{"compound": "monoclinic HfO₂(001) film with Ti₃AlC(001) top and bottom electrodes", "system": "Ti atom (bonded to 2 C at 2.19 to 2.21 Å, 3 Al at 2.64 to 2.93 Å and 1 Hf at 3.23 Å; bonded to the added C; in the electrode's outer plane) at C on O's site (1.5 Å outside the electrode's outer plane) in a stack", "method": "PBEsol ΔSCF on r²SCAN geometries", "remark": "atoms' shifts narrowly missed their lab check; one small model of the interface; atoms move off their sites; the stack's own moments are left out", "Ti 2p3/2 BE (vs. E_F, calibrated to one measured line) [eV]": 454.78, "Ti 2p core-level shift relative to the mean binding energy inside the defect-free electrode [eV]": 0.19, "Ti 2p core-level shift in the initial-state approximation, relative to the average for atoms inside the electrode in the absence of the defect [eV]": 0.23, "Ti 2p final-state shift vs. the mean peak position in the electrode interior in the absence of the defect [eV]": -0.04}
{"compound": "clean TiN(100) slab", "system": "surface Ti atom (bonded to H and 5 N; 0.1 Å above the adsorbate-free surface's top heavy atom) beside reacted HI (split into I (on Ti) and H (on Ti)), θ = 0.86 nm⁻²", "method": "r²SCAN ΔSCF on r²SCAN+rVV10 geometries", "remark": "its lab check passed, but had no case like this; its calibration, in a metal, may not carry over; other products may be lower", "Ti 2p3/2 core-level binding energy relative to E_F (calibrated against one experimental peak) [eV]": 455.01}
{"compound": "uncovered (0001) face of titanium", "system": "surface Ti atom (bonded to H and 9 Ti, and to C of the adsorbate; 0.1 Å above the adsorbate-free surface's top heavy atom) beside reacted SiMe3(NMe2) (split into C5H14NSi (on Ti) and H (on Ti)), θ = 0.84 nm⁻²", "method": "RPBE ΔSCF on r²SCAN+rVV10 geometries", "remark": "its lab check passed, but had no case like this; other products may be lower", "Ti 2p3/2 core-level binding energy relative to E_F (calibrated against one experimental peak) [eV]": 453.79, "XPS chemical shift of Ti 2p3/2 from the substrate component [eV]": 0.05}
{"compound": "amorphous Ta₂O₅ sandwiched between TiN(001) electrodes with 5.2 additional O atoms/nm²", "system": "Ti atom (bonded to 5 N at 1.93 to 2.13 Å; 2.2 Å from the defect's centre; in the electrode's outer plane) at an O vacancy (1.9 Å into the amorphous Ta2O5 from the electrode's outer plane) in a stack", "method": "r²SCAN ΔSCF", "remark": "atoms' shifts narrowly missed their lab check; one small model of the interface; a lower structure may be missing", "Ti 2p3/2 BE (vs. E_F, calibrated to one measured line) [eV]": 455.59, "Ti 2p core-level shift relative to the mean binding energy inside the defect-free electrode [eV]": 0.54}
{"compound": "TiO₂(001) (anatase, hydroxylated, terminal OH at 4.7 nm⁻²)", "system": "Ti atom (in C6H15O3Ti; bonded to 3 O, and to 2 O of the surface) of the adsorbed product of the step O-H* + Ti(OEt)4 → O-Ti(OEt)3* + EtOH, θ = 0.78 nm⁻²", "method": "r²SCAN ΔSCF on r²SCAN+rVV10 geometries", "remark": "its lab check passed, but had no case like this; the real surface's full reconstruction is left out; its calibration, in a metal, may not carry over; the product may have lower forms; less sure for a transition metal in a compound", "Ti 2p3/2 binding energy (referenced to the vacuum level of the adsorbate-free surface, calibrated to one measured line) [eV]": 462.92}
{"compound": "hydroxylated monoclinic HfO2(-111), with 2.3 terminal OH, 2.3 bridging OH and 2.3 H2O per nm²", "system": "Ti atom (in C9H21O3Ti; bonded to 3 O, and to 3 O of the surface) of the adsorbed product of the step O-H* + Ti(OiPr)4 → O-Ti(OiPr)3* + iPrOH, coverage 0.76 per nm²", "method": "r²SCAN ΔSCF on r²SCAN+rVV10 geometries", "remark": "its lab check passed, but had no case like this; its calibration, in a metal, may not carry over; the product may have lower forms; less sure for a transition metal in a compound", "Ti 2p3/2 binding energy (referenced to the vacuum level of the adsorbate-free surface, calibrated to one measured line) [eV]": 462.32}
{"compound": "Si(100)-(2×1) slab with one OH at the same end of every dimer in a row and one H at the opposite end", "system": "Ti atom (bonded to 4 I, and to O of the surface) of intact adsorbed TiI4, θ = 0.85 nm⁻²", "method": "r²SCAN ΔSCF on r²SCAN+rVV10 geometries", "remark": "its lab check passed, but had no case like this; the surface is metastable, as it has a lower form; its calibration, in a metal, may not carry over; less sure, as electrons probably drifted into a level that the hole pulls down; less sure for a transition metal in a compound", "Ti 2p3/2 binding energy (referenced to the vacuum level of the adsorbate-free surface, calibrated to one measured line) [eV]": 460.91}
{"compound": "hydroxylated monoclinic ZrO2(-111), with 4.5 bridging OH per nm²", "system": "Ti atom (bonded to 4 N, and to O of the surface) of intact adsorbed Ti(NMe2)4, coverage 0.75 per nm²", "method": "PBEsol ΔSCF on r²SCAN+rVV10 geometries", "remark": "its lab check passed, but had no case like this; its calibration, in a metal, may not carry over; a bond of the surface opens; less sure for a transition metal in a compound", "Ti 2p3/2 binding energy (referenced to the vacuum level of the adsorbate-free surface, calibrated to one measured line) [eV]": 460.61}
{"compound": "bare MgO(100)", "system": "Ti atom (bonded to 4 O, and to O of the surface) of intact adsorbed Ti(OiPr)4, coverage 0.57 per nm²", "method": "PBEsol ΔSCF on r²SCAN+rVV10 geometries", "remark": "its lab check passed, but had no case like this; its calibration, in a metal, may not carry over; less sure, as electrons probably drifted into a level that the hole pulls down; less sure for a transition metal in a compound", "Ti 2p3/2 binding energy (referenced to the vacuum level of the adsorbate-free surface, calibrated to one measured line) [eV]": 461.43}
{"compound": "clean AlN(101̄0) slab", "system": "Ti atom (in Cl3Ti; bonded to 3 Cl, and to 2 N of the surface) of the adsorbed product of the step TiCl4 → TiCl3* + Cl*, θ = 1.08 nm⁻²", "method": "PBEsol ΔSCF on r²SCAN+rVV10 geometries", "remark": "its lab check passed, but had no case like this; its calibration, in a metal, may not carry over; the product may have lower forms; less sure, as electrons probably drifted into a level that the hole pulls down; less sure for a transition metal in a compound", "Ti 2p3/2 binding energy (referenced to the vacuum level of the adsorbate-free surface, calibrated to one measured line) [eV]": 461.38}
{"compound": "bare, unpassivated (001) surface of the C54 polymorph of TiSi₂", "system": "surface Ti atom (bonded to 8 Si, and to Cl and P of the adsorbate; 0.1 Å above the adsorbate-free surface's top heavy atom) beside reacted PCl3 (split into P (on Si and Ti) and 3 × Cl (on Ti)), θ = 0.64 nm⁻²", "method": "PBEsol ΔSCF on r²SCAN+rVV10 geometries", "remark": "its lab check passed, but had no case like this; the thin slab distorts; the surface is metastable, as it has a lower form; its calibration, in a metal, may not carry over; other products may be lower", "Ti 2p3/2 core-level binding energy relative to E_F (calibrated against one experimental peak) [eV]": 454.26}
{"compound": "amorphous ZrO₂ sandwiched between TiN(001) electrodes with 5.2 additional O atoms/nm²", "system": "Ti atom (bonded to 5 N at 2.06 to 2.15 Å and 1 O at 2.15 Å; bonded to the added O; 2.2 Å into the electrode from the electrode's outer plane) at interstitial O (2.3 Å into the electrode from the electrode's outer plane) in a stack", "method": "r²SCAN ΔSCF", "remark": "atoms' shifts narrowly missed their lab check; one small model of the interface; includes a wider rearrangement of the stack; atoms move off their sites", "Ti 2p3/2 BE (vs. E_F, calibrated to one measured line) [eV]": 455.35, "Ti 2p core-level shift relative to the mean binding energy inside the defect-free electrode [eV]": 0.27}